bixbyite In₂O₃ [Ia3̄, cubic], Hf-vacancy pair (HfIn–VIn), charge -1, spin 1/2, on the In site with 6 O at a mean 2.18 Å and the In site with 6 O at a mean 2.19 Å, about C1 symmetry, nucleus: In with 6 O at 2.06 to 2.30 Å, 2.3 Å from the atom with the most spin
functional: DD-PBE0 on HSE06 geometries
remark: this charge is never the stable one
¹¹⁵In nuclear quadrupole coupling constant: 119 MHz
site spin magnetisation (Voronoi-cell integration): -0.006 electrons